First-principles data

* bare TiN(100) substrate compared with an amorphous Si3N4 substrate exposing 4.3 NH2 and 4.3 NH sites per nm², initial uptake of RuO4 after the inhibitor trimethoxy(propyl)silane (100 Pa; a full layer wherever it stays), precursor pressure at the surface 10 Pa: transition-state theory on rev-vdW-DF2//r2SCAN+rVV10 (no better than guessing on published processes) (remark: this method missed its lab check on sticking probabilities; first steps on ideal surfaces, not a film's selectivity; one patch of a glass that a learned potential made; the limits are for a further step that takes 1 s or no time; the slab has a lower form; this approach missed its lab check on selectivity) lower-bound log₁₀ uptake-rate ratio, TiN(100)/Si3N4, at 350 °C 7.8, upper bound on log10(r_TiN(100)/r_Si3N4) at 350 °C 10.1